First-principles data

| Formula | Space group | Case | Theory | Remark | Workfunction [eV] |
|---|---|---|---|---|---|
| NdCo2B2(100) surface | I4/mmm | 3.5 Å thick layer | rMS-RPBEl | doubtful | 2.6 |
| YB | Cmcm | (100) surface, 8.8 Å film | HSE | - | 3.8 |
| Rh3Cu7(110) surface | C2/m | 10.5 Å thick layer | GGA-PBEsol | - | 4.8 |
| aluminum diboride(10-11) surface | P6/mmm | 10.2 Å thick layer | SCAN+rVV10 | - | 4.3 |